Simulation summary

When Ba3Si2O4Te3 in R3m is calculated with r²SCAN, the formation energy from the elements is -2.42 eV per atom.
When Ca2GaGe3 in P63mc is calculated with r²SCAN, the formation energy from the elements is -0.54 eV per atom.